First-principles data

We ran r2SCAN+rVV10 with HSE06 band edges on Ti₃InN(111) (Pm3̄m) deposited on Si(111) (Fd3̄m) (remark: this method failed a lab check: a barrier's change between two metals on one substrate) and found that its electron barrier is 0.51 eV and its hole barrier is 0.61 eV.